First-principles data

## α-cristobalite SiO2(101) surface with 4.9 single silanol groups per nm², O atom (in C6H19GaHfN3O2; bonded to H and Ga; accepting an H bond from O) of the adsorbed product of the step Ga-O-H* + Hf(NMe2)4 → Ga-O-Hf(NMe2)3* + HNMe2 (earlier: GaMe3 binds at O-H and loses Me as CH4, then H2O replaces the grafted group's Me with OH, releasing CH4 (twice)), areal coverage of 0.61 per square nanometer
r²SCAN on r²SCAN+rVV10 geometries results
remark: the product may have lower forms
O Bader charge (ground state): -1.27 e
q_Bader(O) with the core hole (hole charge included): -0.74 e
core-hole-induced increase in the adsorbate's Bader electron count (overestimates CT): 0.16